Compound, Symmetry, Theory, Colour CIELAB (L*), Colour CIELAB (a*), Colour CIELAB (b*), Colour CIELAB (C*)
PtNi3Si4, Pmm2, r2SCAN, 77, 0.00, 3, 3
Sn3NiBa, Pmn2_1, r2SCAN, 81, 0.00, 4, 4
NiTbSb2, P4/nmm, r2SCAN, 72, 5, -9, 10
Ru5W, Amm2, r2SCAN, 85, 0.00, -1, 1
AlIr5Y2B2, P4/mbm, r2SCAN, 76, -1, 1, 1
SnAl4Ru5, P4/mmm, r2SCAN, 65, -3, -12, 12
Ga5Ag2, C2/m, r2SCAN, 91, 1, 1, 1
IrRuCa2Si2, P-4m2, r2SCAN, 73, 3, 7, 8
Mo3Nb2Hf, P4/mmm, r2SCAN, 78, 3, 2, 3
Zr4GaGe3, Pm, r2SCAN, 74, 1, 1, 2
Al8Fe4Dy, I4/mmm, r2SCAN, 75, 4, 1, 4
Zn4Ag2Ca3, C2/m, r2SCAN, 87, -2, 6, 6
Ir2YLaB2N2, P4mm, r2SCAN, 65, 7, -1, 8
Rh5RuTi6, Immm, r2SCAN, 73, 1, -4, 4
Ag2Pd2Sr7, Imm2, r2SCAN, 80, 5, 12, 13
Ir4Zn5Ga, C2/m, r2SCAN, 80, 1, 6, 6
Au2BiAs, R-3m, r2SCAN, 90, 1, -1, 2
Zn17Er2, R-3m, r2SCAN, 82, 1, -6, 6
Pd9ZrHf2, P4/mmm, r2SCAN, 82, -2, -4, 4
RhCa2P, R3m, r2SCAN+rVV10, 73, 16, 3, 16
Au2LaSr, Amm2, r2SCAN, 77, 1, 16, 16
Zn5RuHf6, Cmmm, r2SCAN, 80, 0.00, 1, 1
Sn2Mg, Fddd, r2SCAN, 92, 0.00, -2, 2
CuNiMg2, P4/mmm, r2SCAN, 83, 2, -4, 4
GaPdIrHf, F-43m, r2SCAN, 70, -5, 1, 5
AgRu4Hf5, P4/mmm, r2SCAN, 75, 0.00, 5, 5
Pu2C3-type La2C3, -, r2SCAN, 68, -8, 18, 20
Ga4InIr3Sr2, P-4m2, r2SCAN, 80, 2, 0.00, 2
AgMg2Sc, Cmcm, r2SCAN, 84, 0.00, 14, 14
V3Cr2Rh, P4/mmm, r2SCAN, 81, 0.00, -1, 1
Hf2ScYP4, P2/m, r2SCAN, 64, 0.00, -7, 7
Sn3RhLa3Ge2, P-62m, r2SCAN, 77, 0.00, -1, 1